Simulation summary

one H sitting in an O vacancy of amorphous Ga-Zn oxide having Ga:Zn = 2:1, charge 0, with H bonded to Ga at 1.58 Å, and 2.79 Å from the nearest O | DFT (r2SCAN) (remark: a learned potential made the glass) | Bader charge of H -0.45 e